Calculated properties

* (112) Mg<sub>5</sub>SbSi surface (P4/mmm, no. 123): DFT (r2SCAN) work function 3.54 eV
* ScZr (R-3m), (0001) surface: r2SCAN+D4 work function 3.85 eV
* (01-11) Hg<sub>2</sub>Sn surface (P-3m1, no. 164): r2SCAN+rVV10 work function 4.19 eV
* (10-10) Dy<sub>3</sub>Ga<sub>2</sub>Sn<sub>3</sub> surface (P-62m, no. 189): DFT (r2SCAN) work function 3.77 eV
* (201) Sb<sub>2</sub>SrZn<sub>2</sub> surface (P4/nmm, no. 129): r2SCAN+rVV10 work function 3.83 eV
* (121) AsLi<sub>6</sub>Pd<sub>5</sub> surface (P2/m, no. 10): DFT (r2SCAN) work function 4.11 eV
* (10-12) BaCuGe surface (P6<sub>3</sub>/mmc, no. 194): DFT (PBEsol) work function 3.12 eV
* V2Mo (P-3m1), (01-12) surface: DFT (r2SCAN) work function 4.37 eV
* (201) B<sub>2</sub>IrTa<sub>2</sub> surface (P4/mbm, no. 127): DFT (r2SCAN) work function 4.62 eV
* LiThSb2 (Pbcm), (110) surface: r2SCAN+rVV10 work function 4.24 eV
* (212) Fe<sub>2</sub>PdPt surface (P4/mmm, no. 123): DFT (r2SCAN) work function 4.54 eV
* (231) InMg<sub>4</sub> surface (I4/m, no. 87): DFT (r2SCAN) work function 3.79 eV
* LiCd2 (P6222), (0001) surface: DFT (r2SCAN) work function 3.93 eV
* (0001) FeZn<sub>3</sub> surface (P6<sub>3</sub>/mmc, no. 194): DFT (r2SCAN) work function 4.47 eV
* (0001) GaLiPd<sub>2</sub> surface (P6<sub>3</sub>/mmc, no. 194): DFT (r2SCAN) work function 3.00 eV
* (100) Cu<sub>2</sub>In<sub>2</sub>Pd<sub>5</sub> surface (P4/mmm, no. 123): DFT (r2SCAN) work function 4.39 eV
* (100) B<sub>2</sub>Ta<sub>3</sub> surface (P4/mbm, no. 127): DFT (r2SCAN) work function 4.15 eV
* (0001) C<sub>2</sub>Cl<sub>2</sub>Ti<sub>3</sub> surface (R-3m, no. 166): DFT (r2SCAN) work function 4.53 eV
* (112) Mo<sub>2</sub>TcU<sub>8</sub>V surface (Pmmm, no. 47): DFT-LDA work function 4.05 eV
* (10-10) GaMo<sub>2</sub>Zn<sub>3</sub> surface (P6<sub>3</sub>/mmc, no. 194): DFT (r2SCAN) work function 4.65 eV
* (121) CaO<sub>3</sub>Ru surface (Pnma, no. 62): DFT (r2SCAN) work function 4.63 eV
* (10-10) Co<sub>3</sub>Mn surface (P6<sub>3</sub>/mmc, no. 194): DFT (r2SCAN) work function 4.25 eV
* HfN (P63/mmc), (10-12) surface: DFT (PBEsol) work function 3.53 eV [experimental value: HfN (Fm-3m): work function 3.7 eV]
* (11-20) NTa<sub>3</sub> surface (R-3c, no. 167): DFT (r2SCAN) work function 4.68 eV
* AcIn3 (P63/mmc), (20-21) surface: r2SCAN+rVV10 work function 3.75 eV
* (331) NiRhY<sub>2</sub> surface (Fm-3m, no. 225), non-spin-polarized: DFT (r2SCAN) work function 3.15 eV
* (0001) Hf<sub>3</sub>O surface (R-3c, no. 167): DFT (r2SCAN) work function 4.29 eV
* (105) Ba<sub>6</sub>Bi<sub>3</sub>F<sub>8</sub>Sr surface (P4/mmm, no. 123): DFT (PBEsol) work function 2.85 eV
* (210) BaO<sub>3</sub>Ta surface (Pm-3m, no. 221): DFT (r2SCAN) work function 2.13 eV
* (110) Au<sub>2</sub>LiSn surface (Fm-3m, no. 225): DFT (r2SCAN) work function 4.12 eV
* (201) AuO surface (P4<sub>2</sub>/mmc, no. 131): DFT (r2SCAN) work function 5.81 eV
* (10-10) Fe<sub>2</sub>Ni surface (P-3m1, no. 164): DFT (r2SCAN) work function 4.14 eV